tetragonal SrCuAl3 (space group I4mm, no. 107) / r²SCAN / density: 3.81 g/cm³ / energy above competing phases: 21 meV/atom / cohesive energy: 3.59 eV/atom / states at Fermi level: 0.34 per eV per atom
monoclinic PbTa2O6 (space group C2/c, no. 15) / r²SCAN / density: 9.31 g/cm³ / energy above competing phases: 7 meV/atom / cohesive energy: 6.74 eV/atom
CoNi2Ga2Ge (space group Cmcm) / r²SCAN / formation energy: -0.29 eV/atom
rhombohedral ordered Ta0.5Nb0.5C (space group R-3m, no. 166), spin-orbit: if heavy / the bands' velocities (r²SCAN, with PBEsol's spin-orbit correction) / plasma energy in r2SCAN, with any correction for spin-orbit coupling: 7.24 eV
orthorhombic VOF3 (space group Cmcm, no. 63) / r²SCAN+U+rVV10 / formation energy: -2.65 eV/atom
orthorhombic FeGa2N3 (space group Cmc2_1, no. 36) / HSE06, on the structure from r²SCAN / electronic permittivity: 6.30
Zr3SnO (space group Cmcm) / r²SCAN / net magnetic moment: 0.00 μB/atom
orthorhombic SrPb2SeS2 (space group Immm, no. 71) / HSE / calculated band gap: 1.97 eV
BeGeN2 (space group I-42d), temperature: 300 / Boltzmann equation in the hybrid HSE06 / mean lattice thermal conductivity at 300 K by the Boltzmann equation in HSE06: 82.11 W/(m K) / lattice thermal conductivity in its worst direction at 300 K by the Boltzmann equation in HSE06: 77.31 W/(m K) / ratio of the best direction's lattice thermal conductivity to the worst's at 300 K by the Boltzmann equation in HSE06: 1.19 / mean width of the phonons, as a share of their frequency, at 300 K by the Boltzmann equation in HSE06: 0.22 % / share of the lattice thermal conductivity that is tunnelling between modes at 300 K by the Boltzmann equation in HSE06: 0.36 %
orthorhombic AlSb(010) slab (space group Pbam, no. 55) / r²SCAN+rVV10 / surface energy: 0.59 J/m2
rhombohedral NaLiV2Mo2O12 (space group R3, no. 146) / r²SCAN+rVV10 / shear modulus: 23 GPa / Young's modulus: 63 GPa
ErBO3 (space group P-1) / r²SCAN+rVV10 / bulk modulus: 173 GPa
hexagonal MgHf2N3 (space group P6_3/mmc, no. 194) / r²SCAN, for the best-conducting or the mean polarisation (remark: above a zero of ε1 at 1.37 eV that is too damped to count) / energy of the lowest plasmon for the best-conducting or the mean polarisation: 15.83 eV
trigonal MgZn2P2 (space group P-3m1, no. 164), temperature: 600, bands: hse06, carriers: electrons, doping: 19 / perturbation theory (r²SCAN) / electronic permittivity, as AMSET was given it: 10.6
trigonal GdGeRuO6 (space group P312, no. 149), temperature: 300 / Boltzmann equation in PET-OMat, on a structure that the potential relaxed and DFT didn't / share of the lattice thermal conductivity that is tunnelling between modes at 300 K by the Boltzmann equation in a learned potential: 3.95 % / share of the heat-carrying phonons' scattering that is by four-phonon collisions at 300 K by the Boltzmann equation in a learned potential: 5.1 % / free path beyond which half of the heat is carried at 300 K by the Boltzmann equation in a learned potential: 27.8 nm / lattice thermal conductivity along a at 300 K by the Boltzmann equation in a learned potential: 6.23 W/(m K) / lattice thermal conductivity along b at 300 K by the Boltzmann equation in a learned potential: 6.23 W/(m K) / lattice thermal conductivity along c at 300 K by the Boltzmann equation in a learned potential: 5.38 W/(m K)
cubic RuC (space group F-43m, no. 216) / r²SCAN / formation energy: 0.37 eV/atom
rhombohedral RbPbAt3(01-15) slab (space group R3c, no. 161) / r²SCAN+rVV10 (remark: perhaps lowered by a distortion) / surface energy: 0.19 J/m2
rhombohedral TlPb2LaSnSe4S (space group R3m, no. 160) / HSE06 with spin-orbit coupling / band gap by HSE06 with spin-orbit coupling: 0.57 eV
tetragonal Ta2Zn3Al14Ge (space group P4/nmm, no. 129) / r²SCAN / volume: 15.7 Å³/atom
Hf4C3Cl2 (space group P-3m1) / r²SCAN / net magnetic moment: 0.00 μB/atom
rhombohedral Cs2In2O3 (space group R32, no. 155) / HSE / calculated band gap: 2.33 eV
Ga2SbAs (space group Pmn21) / r²SCAN+rVV10 / shear modulus: 40 GPa / Young's modulus: 100 GPa
tetragonal AlP (space group P4_2/mnm, no. 136) / r²SCAN+rVV10 / bulk modulus: 83 GPa; vs measured: AlP (F-43m): bulk modulus 95 GPa
Ag2MgSnTe4 (space group I-42m) / r²SCAN / volume: 33.7 Å³/atom
tetragonal HgBeTe2 (space group I-42d, no. 122), carriers: holes / a thermal average over PBEsol's bands (fitted to HSE06's, with spin-orbit coupling) / holes' conductivity mass on HSE06's bands: 0.437 mₑ
tetragonal BeSeO4 (space group I-4, no. 82), temperature: 300 / HSE / lattice thermal conductivity along c at 300 K by the Boltzmann equation in HSE06: 11.93 W/(m K)
cubic ordered Hg0.5Cd0.5Te (space group F-43m, no. 216) / r²SCAN+rVV10 / bulk modulus: 43 GPa
triclinic V7SbO20 (space group P1, no. 1) / r²SCAN+rVV10 / static dielectric constant: 37.5
monoclinic Cs4CoTiO6 (space group C2/m, no. 12) / r²SCAN+U / volume: 22.2 Å³/atom
pyrochlore Lu2Ti2O7 (space group Fd-3m, no. 227) / GGA-PBEsol / net magnetic moment: 0.00 μB/atom
orthorhombic HfNb11In2Sb2 (space group Fmm2, no. 42) / linear response in r²SCAN / electron-phonon coupling λ in r2SCAN: 1.81
monoclinic La3Ti2Ge4N11(120) slab (space group Pc, no. 7) / r²SCAN (remark: may be polar) / surface energy: 1.51 J/m2